Calculated properties

- AlGeO3 (P-31m): r2SCAN specific heat at constant volume at 298 K 0.567 kJ/(kg K)
- Pr₂O₂S (P-3m1, trigonal): r2SCAN specific heat at constant volume at 298 K 0.312 kJ/(kg K)